DFT results

[rev-vdW-DF2] Me-amd adsorbed on Si-terminated NiSi2(111) precovered with 15.6 Si per nm², 1.15 nm² cell, Me-amd: N,N'-dimethylacetamidinate (remark: this method missed its lab check on clean surfaces; the surface itself rearranges; the layer rearranges into a lower form than its reference): ΔEf (vs. CH4(g), NH3(g), H2(g)) = 2.72 eV